First-principles data

Formula & Theory & Nearest surface Ir distance from adsorbate O [Å] & r(O–H) within the adsorbate [Å] \\
\hline
OH/Ir(100) & rev-vdW-DF2 & 2.10 & 0.98 \\